Simulation summary

| Compound | Space group | Theory | Remark | E_f [eV/atom] |
|---|---|---|---|---|
| monoclinic InCsSe3 | Cc, no. 9 | BEEF-vdW | doubtful: it includes the strain energy of another functional's geometry | -0.75 |
| tetragonal AlAu6Cu | P4/mmm, no. 123 | MACE-MPA-0 (machine-learned potential) | - | -0.11 |
| tetragonal PdIrFe4Si2 | P-4m2, no. 115 | DFT-LDA | doubtful: it relaxed to a cell whose proportions differ from the given one's by over 8% | -0.29 |
| trigonal TiTa3C2Si2 | P3m1, no. 156 | optB86b-vdW | doubtful: it includes the strain energy of another functional's geometry | -0.65 |
| tetragonal Ni2SrP2 | I4/mmm, no. 139 | HSE06 hybrid DFT | - | -0.80 |
| orthorhombic ordered SrMn2Si1.5Ge0.5 | Amm2, no. 38 | DFT (PBEsol) | - | -0.34 |
| AuPdSn4 | I-4m2 | r2SCAN meta-GGA | - | -0.07 |
| hexagonal GaCoSc3 | P63/mmc, no. 194 | r2SCAN meta-GGA | - | -0.30 |
| orthorhombic Mg5OSe4 | Immm, no. 71 | r2SCAN meta-GGA | - | -1.56 |
| CsCdAs3O6 | R3 | r2SCAN meta-GGA | - | -1.40 |
| tetragonal Bi3Cd4Cs | P4/mmm, no. 123 | PET-OMat-S (machine-learned potential) | - | -0.11 |
| chalcopyrite CuBSe2 | - | HSE06 hybrid DFT | - | -0.25 |
| rhombohedral BiInZnTe | R3m, no. 160 | optPBE-vdW | - | -0.16 |
| orthorhombic Zn6CuIr | Pmm2, no. 25 | HSE06 hybrid DFT | - | -0.18 |
| tetragonal Pt4YCa3 | I4/mmm, no. 139 | r2SCAN meta-GGA | - | -1.05 |
| orthorhombic Pb3FeMn2 | Cmmm, no. 65 | DFT (PBEsol) | - | 0.32 |